Calculated properties

Al2 Ti1 W5 (P-4m2, no. 115); vdW-DF2; DOS within ~0.2 eV of E<sub>F</sub>: 0.507 states/eV per atom
MnNi (P4/mmm), on the lattice of MnPd; AM05; magnetic moment: 0.00 μB per atom
B3 Fe2 Ru1 (R32, no. 155); DFT-r2SCAN; heat of formation: -0.03 eV atom⁻¹
C1 Ga1 V3 (Cmcm, no. 63); DFT-PBEsol; DOS within ~0.2 eV of E<sub>F</sub>: 0.617 states/eV per atom
BiScCl6 (R-3); DFT-HSE06; elastic tensor component C<sub>33</sub>: 43.84 GPa; elastic tensor component C<sub>44</sub>: 22.49 GPa; Poisson's ratio from the Hill-averaged bulk and shear moduli: 0.187; longitudinal acoustic velocity (polycrystalline average): 3.332 km/s; shear sound speed (polycrystalline): 2.067 km/s; Debye temperature from elastic wave velocities: 225.2 K
Mn2 Sm1 Sn2 (I4/mmm, no. 139); SevenNet-0 (machine-learned potential) (remark: not the ground state); lowest optical phonon frequency at Γ (imaginary shown as negative): 49.40 cm-1
CrRh2Ni9 (P4/mmm); DFT-r2SCAN; bulk elastic modulus: 206 GPa
Fe8Co4GaGe3 (P-43m); r2SCAN-L; DOS within ~0.4 eV of E<sub>F</sub>: 0.676 states/eV per atom; spin polarization near the Fermi level: -17.80 %; largest local spin magnetic moment μ<sub>spin</sub>: 2.652 μ_B
TaMo2CN2 (P3m1); DFT-PBEsol; heat of formation: -0.66 eV atom⁻¹
Al3 Pt2 (P-3m1, no. 164), uniaxially strained by +2.4% along [0001]; DFT-r2SCAN; DOS within ~0.2 eV of E<sub>F</sub>: 0.161 states/eV per atom; energy difference ΔE with respect to the unstrained lattice: 7.145 meV atom⁻¹; uniaxial tensile stress (negative in compression): 5.870 GPa
In4 Pd1 Pt3 (Im-3m, no. 229); r2SCAN+SOC; DOS within ~0.2 eV of E<sub>F</sub>: 0.320 states/eV per atom
SrRhHgGa2 (P4/mmm); DFT-HSE06; calculated bandgap: 0.00 eV
FeAuSb4 (P2/m), -1.5% biaxial strain in the (001) plane; DFT-r2SCAN; unit-cell edge length a: 5.298 Å; lattice parameter b: 3.857 Å; c-axis lattice parameter: 6.581 Å; crystal density: 9.137 g/cm^3; mean nearest-neighbour distance: 2.527 Å; d<sub>min</sub>(Fe–first shell): 2.448 Å
Ga2 Sc2 Se3 Te3 (P2/m, no. 10); r2SCAN+D3(BJ); cell volume per atom: 26.5 A^3/atom
Ag2 Ge1 S1 Te2 (Cmc2<sub>1</sub>, no. 36), uniaxially strained by +1.6% along [100]; DFT-HSE06; calculated bandgap: 0.72 eV
As3 Bi1 Ga5 N1 (R3m, no. 160); PET-OMat-S (machine-learned potential); heat of formation: -0.04 eV atom⁻¹
As2 Ni5 Sn1 (Immm, no. 71); DFT-HSE06; cell volume per atom: 13.3 A^3/atom
C2 Hf4 N3 W1 (I4mm, no. 107); SevenNet-l3i5 (machine-learned potential); elastic tensor component C<sub>11</sub>: 444.1 GPa; elastic tensor component C<sub>12</sub>: 260.9 GPa; elastic tensor component C<sub>13</sub>: 169.2 GPa; elastic tensor component C<sub>33</sub>: 30.60 GPa; elastic tensor component C<sub>44</sub>: 24.62 GPa
PbWO4 (I41/amd); G0W0+BSE; lowest direct exciton binding energy: 0.607 eV; refractive index at 589 nm including excitonic effects: 2.091; vs measured: PbWO4 (stolzite, I41/a): refractive index 2.2 (at 589 nm, natural mineral)
Hf5 Mn1 Rh4 (P4/mmm, no. 123); PET-OMat-S (machine-learned potential); bulk elastic modulus: 176 GPa
Hf1 O6 Pd2 (P-31m, no. 162); DFT-r2SCAN (remark: doubtful); m<sub>h</sub>* (harmonic average over directions): 1.447 m_e
Co1 Fe2 Mn1 (P4/mmm, no. 123), uniaxially strained by -0.75% along [001]; DFT-PBEsol; unit-cell edge length a: 2.777 Å; c-axis lattice parameter: 5.600 Å; crystal density: 8.676 g/cm^3; mean nearest-neighbour distance: 2.409 Å; d<sub>min</sub>(Co–first shell): 2.415 Å; longest Co–neighbour distance in the first coordination sphere: 2.415 Å
Nb1 S2 (Pa-3, no. 205); DFT (LDA); calculated bandgap: 0.00 eV; vs measured: Nb1 S2 (phase not stated): band gap 0 eV (a metal, no gap)
ScPS4 (P-1), -0.75% biaxial strain in the (001) plane; r2SCAN+D3(BJ); cell volume per atom: 21.5 A^3/atom
Au1 O6 Sb3 (P2/m, no. 10), at the lattice parameters of AuBi<sub>3</sub>O<sub>6</sub>; DFT-r2SCAN; Debye temperature from elastic wave velocities: 239.9 K
Al1 Ga2 In3 P6 (Pm, no. 6), 1.5 GPa; HSE06@PBE; calculated minimum direct band gap: 2.007 eV
Sc3Cu (Cmcm); PET-OMat-S (machine-learned potential); cell volume per atom: 21.2 A^3/atom
Ni2Se (Cmcm); optB88-vdW; DOS within ~0.2 eV of E<sub>F</sub>: 1.110 states/eV per atom
Hf2 S4 Se6 Sn3 (P3m1, no. 156), -1.5% (0001) biaxial strain; rev-vdW-DF2; cell volume per atom: 24.1 A^3/atom
C<sub>6</sub>H<sub>4</sub>Br<sub>2</sub>S (P2<sub>1</sub>/c, no. 14), 0.5 GPa; HSE06+D3; longest C–neighbour distance in the first coordination sphere: 1.437 Å; relative volume change: -5.197 %
Au5 In2 Ni1 (Pmm2, no. 25); DFT-PBEsol; cell volume per atom: 17.0 A^3/atom
Pt2Ni3In4 (P3m1); DFT-HSE06; DOS within ~0.2 eV of E<sub>F</sub>: 0.366 states/eV per atom